Simulation summary

glassy InGaZnO4, In atom (with a share of the trapped electrons; neighbours O at 2.10, 2.14, 2.17 and 2.38 Å; nearest metal In at 2.80 Å; 2.7 Å from the defect) at interstitial H (charge -1; as a hydroxyl; nearest metals Zn at 2.2 Å, Ga at 2.4 Å, Ga at 2.6 Å, In at 2.7 Å and Ga at 3.1 Å)
functional: DFT (r2SCAN)
remark: not checked against measurements; a learned potential made the glass; the structure isn't a minimum in HSE06; metals trap two of the electrons, and in HSE06 such forms are almost never as stable as charge +1; includes a lasting rearrangement of the glass; without the cell's charged background, about 0.2 eV higher per unit of positive charge; with the core hole its sign may differ
initial-state In 1s binding-energy shift (relative to its element's mean in the defect-free film): 0.13 eV
initial-state In 1s binding-energy shift (relative to the same atom without the defect): 0.28 eV

amorphous InGaZnO_x (In/Ga/Zn molar ratio 2/1/1), In atom (bonded to 5 O; 2.94 Å from the defect) at interstitial H (charge -1; as H on metal; nearest metals In at 1.8 Å, Zn at 2.0 Å, In at 2.8 Å, In at 2.9 Å and Ga at 2.9 Å)
functional: DFT (r2SCAN)
remark: not checked against measurements; a learned potential made the glass; usually not the lowest form at this charge; without the cell's charged background, about 0.2 eV higher per unit of positive charge; with the core hole its sign may differ
initial-state In 1s binding-energy shift (relative to its element's mean in the defect-free film): 0.10 eV
initial-state In 1s binding-energy shift (relative to the same atom without the defect): -0.19 eV

amorphous In-Ga-Zn oxide (In:Ga:Zn = 5:1:6), In atom (bonded to 6 O; 3.94 Å from the defect) at an O vacancy holding one H (charge +1; as H on metal; the missing O was bonded to 1 In, 1 Ga and 1 Zn; nearest metals Zn at 1.8 Å, Ga at 2.0 Å, In at 2.7 Å, Zn at 3.3 Å and Zn at 3.4 Å)
functional: DFT (r2SCAN)
remark: not checked against measurements; a learned potential made the glass; without the cell's charged background, about 0.2 eV higher per unit of positive charge; with the core hole its sign may differ
initial-state In 1s binding-energy shift (relative to its element's mean in the defect-free film): -0.54 eV
initial-state In 1s binding-energy shift (relative to the same atom without the defect): -0.19 eV

glassy In2O3, In atom (bonded to 6 O; 3.77 Å from the defect) at an O vacancy (charge +2; the missing O was bonded to 4 In; nearest metals In at 2.2 Å, In at 2.5 Å, In at 2.9 Å, In at 3.0 Å and In at 3.6 Å)
functional: DFT (r2SCAN)
remark: not checked against measurements; a learned potential made the glass; without the cell's charged background, about 0.2 eV higher per unit of positive charge; with the core hole its sign may differ
initial-state In 1s binding-energy shift (relative to its element's mean in the defect-free film): -0.09 eV
initial-state In 1s binding-energy shift (relative to the same atom without the defect): 0.25 eV

amorphous InGaZnO_x (In/Ga/Zn molar ratio 5/1/3), In atom (bonded to 6 O; 3.40 Å from the defect) at interstitial H (charge -1; as H on metal; nearest metals In at 1.8 Å, In at 2.3 Å, In at 2.4 Å, Zn at 2.7 Å and In at 3.4 Å)
functional: DFT (r2SCAN)
remark: not checked against measurements; a learned potential made the glass; usually not the lowest form at this charge; includes a lasting rearrangement of the glass; without the cell's charged background, about 0.2 eV higher per unit of positive charge; with the core hole its sign may differ
initial-state In 1s binding-energy shift (relative to its element's mean in the defect-free film): -0.21 eV
initial-state In 1s binding-energy shift (relative to the same atom without the defect): 0.07 eV

amorphous In-Ga-O with In:Ga = 3:1, In atom (bonded to 5 O; 3.79 Å from the defect) at interstitial H (charge +1; as a hydroxyl; nearest metals Ga at 2.4 Å, In at 2.5 Å, Ga at 2.5 Å, In at 2.6 Å and In at 3.3 Å)
functional: DFT (r2SCAN)
remark: not checked against measurements; a learned potential made the glass; without the cell's charged background, about 0.2 eV higher per unit of positive charge; with the core hole its sign may differ
initial-state In 1s binding-energy shift (relative to its element's mean in the defect-free film): -0.27 eV
initial-state In 1s binding-energy shift (relative to the same atom without the defect): -0.01 eV